DFT results

Calculations on a neutral vacant Ca site (Va_Ca) in CaCu5 (P6/mmm) (36-site supercell, μ_Ca at the Ca-rich limit) with PET-OMAD-S (machine-learned potential) yield a formation enthalpy of 2.61 eV.
Calculations on a neutral vacant As site (Va_As) in CdAs2O6 (P-31m) (pure-element reservoirs, 27-atom supercell) with DFT (PBEsol) yield a formation enthalpy of 12.06 eV.
With SevenNet-l3i5 (machine-learned potential), we obtain for a neutral In vacancy in InScN2 (P3m1) (36-atom cell, from the pure elements) a formation enthalpy of 4.99 eV.
Calculations on a neutral Be-on-Au antisite defect (Be_Au) in AuBe (P213) (32-site supercell, μ_Be at the Be-rich limit) with DFT (r2SCAN) (remark: doubtful) yield a formation enthalpy of 0.36 eV.
Calculations on neutral F at an interstitial site (F_i) in Li16Nb2N8O (R-3) (pure-element reservoirs, 27-atom supercell) with DFT-LDA (remark: doubtful: it includes the strain energy of another functional's geometry) yield a formation enthalpy of -2.98 eV.
Calculations on a neutral vacant Cd site (Va_Cd) in PdCd3 (Pm-3m) (32-site supercell, μ_Pd at the Pd-rich limit) with DFT (PBEsol) yield a formation enthalpy of 0.36 eV.
Calculations on neutral Li at an interstitial site (Li_i) in ordered Si0.5Ge0.5 (Cmc21) (+2.4% biaxial (10-10) strain, 32-atom supercell, Ge-rich conditions) with DFT (PBE) (remark: doubtful: it includes the strain energy of another functional's geometry) yield a formation enthalpy of 0.37 eV.
With DFT (PBE), we obtain for a neutral Se-on-Te antisite defect (Se_Te) in a sheet of InGaSeTe (pure-element reservoirs, 36-atom supercell) a formation enthalpy of -0.60 eV.
With DFT (PBE), we obtain for a neutral vacant As site (Va_As) (next to 1 As, 1 Os and 2 Ru) in OsRuAs4 (P2/m) (pure-element reservoirs, 24-atom supercell) a formation enthalpy of 3.38 eV.
Calculations on a neutral vacant Hg site (Va_Hg) (site 3 of 3) in Cd2Hg3Se2Te3 (Cm) (pure-element reservoirs, 30-atom supercell) with SevenNet-l3i5 (machine-learned potential) yield a formation enthalpy of 0.86 eV.
With SevenNet-0 (machine-learned potential), we obtain for a neutral La vacancy in rock-salt LaAs (Fm-3m) (32-atom cell, La-rich) a formation enthalpy of 4.93 eV.
Calculations on a neutral vacant Cl site (Va_Cl) in Cs2PdCl4 (P4/mmm) (pure-element reservoirs, 28-atom supercell) with DFT (PBE) yield a formation enthalpy of 2.29 eV.
Calculations on a neutral Cu interstitial in AgReO4 (I41/a) (24-atom cell, from the pure elements) with DFT (r2SCAN) (remark: doubtful) yield a formation enthalpy of 1.85 eV.
With DFT (PBE), we obtain for a neutral vacant Mn site (Va_Mn) (next to 4 Mn and 4 Si) in D03 Mn3Si (32-site supercell, μ_Mn at the Mn-rich limit) (remark: doubtful) a formation enthalpy of 1.26 eV.
With LAK, we obtain for a neutral Ge interstitial (Ge_i) in SnSi5Ge6 (Pm) (pure-element reservoirs, 24-atom supercell) (remark: doubtful: it includes the strain energy of another functional's geometry) a formation enthalpy of 4.64 eV.
With MACE-MPA-0 (machine-learned potential), we obtain for a neutral I interstitial in Rb2O6IBr (R3m) (30-atom cell, from the pure elements) a formation enthalpy of 1.22 eV.